First-principles data

crystal; space group; system; theory; result
orthorhombic NbRu3Si3Zr2; Amm2; ε_[010] = -2%, uniaxial; GGA-PBEsol; "maximum distance from Zr to its first-shell neighbors 3.051 angstrom; mean transverse normal strain 0.692 %"
ZrO2; Pca21; -1.2% uniaxial strain along [100]; r²SCAN; "maximum distance from Zr to its first-shell neighbors 2.260 angstrom; mean transverse normal strain 0.303 %"
monoclinic hafnium zirconate (HfZrO4); Pc; -0.8% equibiaxial strain in (001); r²SCAN; "maximum distance from Zr to its first-shell neighbors 2.248 angstrom; ε_⊥ (normal to the (001) plane) 0.542 %"
monoclinic Co4HfSi4Zr; C2/m; +1.5% equibiaxial strain in (100); GGA-PBE; "maximum distance from Zr to its first-shell neighbors 3.050 angstrom; ε_⊥ (normal to the (100) plane) -1.173 %"
PbZrO3; Pnma; +1% uniaxial strain along [010]; GGA-PBEsol; "maximum distance from Zr to its first-shell neighbors 2.115 angstrom; mean transverse normal strain -0.319 %"
orthorhombic Hf3O8Zr; Pmm2; ε_[001] = +0.5%, uniaxial; DFT-LDA; "maximum distance from Zr to its first-shell neighbors 2.341 angstrom; mean transverse normal strain -0.059 %"